{"formula": "hafnium molybdenum nitride (HfMo₃N₄)", "sg": "P4/mmm", "xc": "DFT-PBEsol", "mass density [g/cm³]": 10.53, "mean nearest-neighbour (NN) spacing [Å]": 2.127, "unit-cell edge length a [Å]": 3.080, "c-axis lattice parameter [Å]": 8.683, "⟨d⟩ from the Mo site to its 6 NNs [Å]": 2.172}
{"formula": "scandium bismuth gallium oxide (ScBi₂GaO₆)", "sg": "R-3", "case": "(0001) plane strained biaxially by -3%", "xc": "DFT-PBEsol", "me* [mₑ]": 0.42}
{"formula": "intermetallic Mn₃FePd₃Ni", "sg": "Imm2", "case": "+3% uniaxial deformation along [100]", "xc": "DFT-PBEsol", "remark": "not the ground state", "volume per atom [A^3/atom]": 14}
{"formula": "cubic potassium hexaiodoplatinate(IV)", "xc": "DFT-PBE", "me* [mₑ]": 0.35}
{"formula": "cubic SrF2", "sg": "Fm-3m", "case": "-1% biaxial strain in the (110) plane", "xc": "PBE+D3(BJ)+SOC", "lowest zone-centre optic mode frequency (negative when imaginary) [cm⁻¹]": 234.3}
{"formula": "Zn4SSe2Te", "sg": "Pmm2", "case": "-2% uniaxial strain along [100]", "xc": "Stillinger-Weber (force field)", "volume per atom [A^3/atom]": 23}
{"formula": "ScMg₂SbO₂", "sg": "I4/mmm", "case": "under 4 GPa", "xc": "PET-OMAD-S (machine-learned potential)", "volume per atom [A^3/atom]": 14}
{"formula": "hafnium tantalum niobium carbide (HfTaNbC₃)", "sg": "P3m1", "xc": "DFT (LDA)", "volume per atom [A^3/atom]": 11}
{"formula": "intermetallic LiPdIn₂", "sg": "Fm-3m", "xc": "PET-OMat-S (machine-learned potential)", "compression modulus [GPa]": 67}
{"formula": "Ti₂HfSrBa₂O₉", "sg": "Cmmm", "case": "(001) plane strained biaxially by +1%", "xc": "DFT-PBE", "E_strained − E_unstrained [meV atom⁻¹]": 2.508, "average in-plane stress (tensile positive) [GPa]": 3.149}
{"formula": "AuCa₆SiN₂", "sg": "Fm-3m", "xc": "MACE-MPA-0 (machine-learned potential)", "volume per atom [A^3/atom]": 23}
{"formula": "GeSi₂N₄", "sg": "R3m", "case": "under 8 GPa", "xc": "DFT (LDA)", "harmonic mean of the directional hole effective masses [mₑ]": 0.863}
{"formula": "intermetallic HfNi₃", "sg": "R-3m", "xc": "DFT-PBEsol", "volume per atom [A^3/atom]": 12}
{"formula": "ZrSi₂N₄", "sg": "P2₁/m", "xc": "DFT-PBE", "remark": "doubtful: it includes the strain energy of another functional's geometry", "ΔEf [eV per atom]": -1.1}
{"formula": "Si2GeSn", "sg": "P-4m2", "case": "+2.4% biaxial strain in the (001) plane, other dimensions held", "xc": "DFT-PBE", "remark": "without LO-TO splitting", "highest phonon wavenumber at q = 0 (without LO–TO splitting) [cm⁻¹]": 341}
{"formula": "ordered CdS₀.₅Se₀.₅", "sg": "P-4m2", "xc": "DFT-PBEsol", "Debye temperature (elastic) [K]": 198.8}